Calculations on Pd7Ag2(10-11) (space group No. 162) (10.6 Å film) with DFT-PBEsol yield a computed E_gap of 0.0 eV.